We ran r2SCAN meta-GGA on BaSc₂B₂O₇ (R32) and found that its average electron effective mass is 0.64 mₑ. We ran GGA-PBEsol on NbTaAl₁₀ (P312) and found that its formation energy per atom is -0.2 eV per atom. We ran MACE-MPA-0 (machine-learned potential) on InGa3Al2Sb6 (P3m1) and found that its formation energy per atom is -0.1 eV per atom. When GaAl₂As₂Sb (P3m1) is calculated with vdW-DF-cx, the atomic volume is 26 Å^3/atom.